Formula, Space group, System, Functional, Remark, Surface energy [J/m2]
RuO2, P42/mnm, "(100) surface, 6.7 Å film", DFT-LDA, doubtful: it includes the strain energy of another functional's geometry, 2.0